Calculated properties

compound; space group; system; method; mean relative phonon linewidth at room temperature (BTE, r2SCAN) [%]
Cs2Te3; Cmc2_1, no. 36; -; Boltzmann equation in r2SCAN+rVV10; 3.93
Y4Te7; C2/m, no. 12; temperature: 300; Boltzmann equation in r2SCAN+rVV10; 10.27
K2GeTe4; P21/c; -; Boltzmann equation in r2SCAN; 8.06
Ba11(CN2)2N6; Pnn2; temperature: 300; Boltzmann equation in r2SCAN; 34.54